Simulation summary

formula, case, theory, remark, result
a-N0.535Si0.465 (2.68 g/cm3), -, r2SCAN+rVV10, a learned potential made the glass, mean Born effective charge (BEC) on nitrogen atoms -2.58 e; mean Born effective charge (BEC) on silicon atoms 2.96 e
amorphous Ni48P25Zr27 alloy, -, r2SCAN, a learned potential made the glass; not converged, 300 K thermopower 1.5 μV/K
amorphous Hf67Al33 oxynitride with 14% N, -, r2SCAN+rVV10, a learned potential made the glass, clamped-ion relative permittivity 4.33; ε(0) 16.7
a-Cu68N32, -, r2SCAN, a learned potential made the glass; not converged, 300 K thermopower 9.0 μV/K
a-Ge46Se34Si15Te5, -, r2SCAN+rVV10, a learned potential made the glass, harmonic specific heat at 500 K 0.342 J/g·K; harmonic specific heat at 600 K 0.345 J/g·K
amorphous Ta38Nb30Zr22Y10 oxide, -, r2SCAN+rVV10, a learned potential made the glass, mean Born effective charge (BEC) on niobium atoms 5.67 e; mean Born effective charge (BEC) on oxygen atoms -2.45 e; mean Born effective charge (BEC) on tantalum atoms 6.11 e; mean Born effective charge (BEC) on yttrium atoms 4.23 e; mean Born effective charge (BEC) on zirconium atoms 5.43 e
a-Si0.65P0.15Ca0.1Y0.1O1.925, -, r2SCAN+rVV10, a learned potential made the glass, harmonic specific heat at 100 K 0.265 J/g·K; harmonic specific heat at 150 K 0.402 J/g·K; harmonic specific heat at 200 K 0.513 J/g·K; harmonic specific heat at 250 K 0.605 J/g·K; harmonic specific heat at 300 K 0.681 J/g·K; harmonic specific heat at 400 K 0.796 J/g·K
a-Zr0.66Sc0.22Al0.06Nb0.06O1.89, -, r2SCAN+rVV10, a learned potential made the glass; this method failed its lab check; its conductivities tend to be low, AF thermal conductivity at 600 K 1.30 W/(m K)
a-Zr0.36La0.26Si0.26Hf0.12O1.87, -, r2SCAN+rVV10, a learned potential made the glass, dens. 5.48 g/cm^3
amorphous La2O3, "Sb on La's site, mean over sites", HSE06, this method failed its lab check; a learned potential made the glass, (+2/+1) double donor level above the valence band 3.29 eV; (+2/+1) double donor level below the conduction band 1.47 eV; (+1/0) donor level above the valence band 1.48 eV; (+1/0) donor level below the conduction band 3.27 eV; (0/-1) acceptor level above the valence band 3.97 eV; (0/-1) acceptor level below the conduction band 0.78 eV
a-Hf0.41Zr0.32Al0.27O1.865, -, r2SCAN+rVV10, a learned potential made the glass; this method failed its lab check; its conductivities tend to be low, Allen–Feldman (AF) thermal conductivity at T = 300 K 0.921 W/(m K); thermal diffusivity a (T = 300 K) 0.362 mm²/s
a-N50Si14W36, -, r2SCAN, a learned potential made the glass, Kubo-Greenwood resistivity at 300 K 865 μΩ cm
a-Bi0.43Pb0.37Ba0.2O1.215, -, r2SCAN+rVV10, a learned potential made the glass, clamped-ion relative permittivity 4.66; ε(0) 18.6
amorphous W48Zr38Al14, -, r2SCAN, a learned potential made the glass, harmonic specific heat at 500 K 0.193 J/g·K; harmonic specific heat at 600 K 0.194 J/g·K
a-O0.6667Zr0.3333, magnesium on the zirconium site (Mg_{Zr}), HSE06, this method missed its lab check; a learned potential made the glass, "standard deviation of the vertical -1 → -2 trap level above the valence band edge, taken over sites 0.33 eV"
amorphous Si89La11 oxide, -, r2SCAN+rVV10, a learned potential made the glass, "κ_min (Cahill-Pohl, 300 K) 0.97 W/(m K); Cahill-Pohl minimum thermal conductivity at high temperature 1.1 W/(m K); compressional wave velocity 5.31 km/s; v_T 3.18 km/s"